LaSnH in #63, (130) surface plane
functional: r2SCAN meta-GGA
WF: 3.59 eV

LaPt₂Al₃ in #191, (202̄1) surface plane
functional: r2SCAN meta-GGA
WF: 3.77 eV

Ti₆AlSb in #200, (211) surface plane
functional: r2SCAN meta-GGA
WF: 3.62 eV

ZrNi2B2 in I4/mmm, (110) surface, no spin
functional: r2SCAN meta-GGA
WF: 4.22 eV